Calculated properties

V2RhCoGe2 (100) surface (Pmn21), 5.6 Å thin film
functional: DFT (r2SCAN)
surface energy σ: 2.0 J/m²

MgCdSn2Se4 (Cmmm)
functional: DFT (PBE)
a-axis lattice constant: 8.293 Å
lattice parameter b: 11.72 Å
lattice constant c: 4.145 Å

MgCd2ZnS2O2 (Amm2), P_S (next to 2 Zn), 1 in every 8 substituted
functional: DFT (LDA)
remark: doubtful: it includes the strain energy of another functional's geometry
ΔE_sub: 2.9 eV

RuNiGe2 (P21), (100) surface, 14.3 Å film
functional: DFT (PBE)
WF: 4.4 eV

Fe5CuPd2N2 (I4/mmm)
functional: SevenNet-l3i5 (machine-learned potential)
G_VRH: 68.21 GPa
VRH Young's modulus: 173.8 GPa
largest normal-mode wavenumber at the simulation cell's Brillouin-zone center: 599.6 cm-1
ΔE_mix vs. Pm-3m Cu3PdN and Pm-3m Fe3PdN: -10.62 meV atom⁻¹

C40 TaSi2 (P6422), (0001) surface, 8.8 Å film
functional: DFT (PBE)
mean nearest-neighbour (NN) spacing: 2.594 Å
vertical distance between the film's topmost and bottommost nuclei: 6.765 Å
smallest interatomic separation: 2.543 Å

Cs2PbSnI5Cl (Pmmm)
functional: DFT (PBEsol)
hole effective mass (harmonic mean over directions): 0.108 mₑ

MgCdZnO3 (P3m1)
functional: HSE06+D3(BJ)
calculated widest band gap in the vicinity of the Fermi level: 2.542 eV
calculated E_gap (HOMO-LUMO): 2.542 eV

rock-salt AgCl (001) surface, 16.8 Å thin film
functional: DFT (LDA)
remark: doubtful: it includes the strain energy of another functional's geometry
surface energy σ: 0.4 J/m²

WMoB4 (P-6m2), vanadium substituting for W, doped with 25% vanadium
functional: PW91+SOC
average DOS within approximately ±0.4 eV of the Fermi level: 0.314 states/eV per atom

Ta2Ga3 (100) surface (P4/m), 9.5 Å thin film
functional: DFT (PBEsol)
mean nearest-neighbour (NN) spacing: 2.679 Å
vertical distance between the film's topmost and bottommost nuclei: 8.568 Å
smallest interatomic separation: 2.611 Å

zinc-blende GaN (F-43m), (110) surface, 8.0 Å film
functional: DFT (r2SCAN)
remark: doubtful: it includes the strain energy of another functional's geometry
surface energy σ: 2.0 J/m²

In2GaSb3 (P3m1), neutral Ga_In (site 1 of 2), 24-atom cell, μ_i = μ_i(pure element)
functional: PET-OMat-S (machine-learned potential)
defect formation energy: 0.0 eV

KNa2AuO2 (Pnnm), neutral Va_K, 24-site supercell
functional: PW91
maximum atom-resolved spin moment: 0.143 μ_B

OsRuAl4 (100) surface (C2/m), 8.4 Å thin film
functional: DFT (PBEsol)
surface energy σ: 2.0 J/m²

Ti (Fm-3m), (001) surface, 10.3 Å film
functional: DFT (PBEsol)
surface energy σ: 1.8 J/m²
observed: Ti (phase not stated): mean surface energy = 1.69 J/m² (at melting point)

VPtSi (110) surface (F-43m), 10.3 Å thin film
functional: SevenNet-l3i5 (machine-learned potential)
surface energy σ: 1.4 J/m²

TiGeO4 (Cmmm), neutral Va_O (next to 1 Ge and 2 Ti), 24-site supercell
functional: DFT (PBEsol)
average outward displacement of the defect's nearest neighbors: -0.150 Å
maximum atomic displacement in the host lattice: 0.694 Å

spinel CdAl2O4 (Fd-3m)
functional: SevenNet-0 (machine-learned potential)
average volume per atom: 11 Å³/atom

Cd2HgS2Te (11-20) surface (P3m1), 6.4 Å thin film
functional: DFT (r2SCAN)
mean nearest-neighbour (NN) spacing: 2.552 Å
vertical distance between the film's topmost and bottommost nuclei: 5.139 Å
smallest interatomic separation: 2.479 Å

L12 ScPd3 (Pm-3m), neutral Va_Pd, Pd-rich limit, 32-atom supercell
functional: DFT (PBEsol)
defect formation energy: 2.0 eV

Ga3PAs2 (100) surface (Imm2), 7.9 Å thin film
functional: DFT (PBEsol)
calculated band gap E_g: 1.0 eV

MgZnO2 (11-20) surface (P3m1), 6.6 Å thin film
functional: PET-MAD-S 1.6+D3(BJ) (machine-learned potential)
surface energy σ: 1.6 J/m²

wurtzite GeC (10-10) surface, H-passivated thin film, t = 8.4 Å
functional: DFT (LDA)
calculated lowest direct band-gap energy E_dir: 2.720 eV

MnNiSeTe (11-20) surface (P3m1), 3.9 Å thin film
functional: DFT (PBE)
remark: doubtful
net magnetization: 0.8 Bohr magnetons per atom

MnCdV2O7 (C2)
functional: CHGNet 0.3.0 (machine-learned potential)
remark: not the ground state
bulk modulus K: 73 GPa

WMoTe4 (Pmmn), sheet, 2 ML
functional: HSE06@PBE
ionization potential: 4.8 eV

TaMoN2 (P3m1)
functional: DFT (PBE)
average DOS within approximately ±0.4 eV of the Fermi level: 0.328 states/eV per atom

In3AsSb2 (P-3m1), Ge_As, 1 in every 4 substituted
functional: DFT (PBEsol)
ΔE_sub: 0.5 eV

CsHSO4 (P21/c), F_O (site 3 of 4), 1 in every 16 substituted
functional: mBJ
total magnetic moment per cell: 1 μ_B
maximum atom-resolved spin moment: 0.335 μ_B

SnSi2Ge3 (P3m1)
functional: DFT (PBEsol)
average volume per atom: 24 Å³/atom

Na3AsS4 (P-421c)
functional: PET-OMat-S+D3(BJ) (machine-learned potential)
average volume per atom: 21 Å³/atom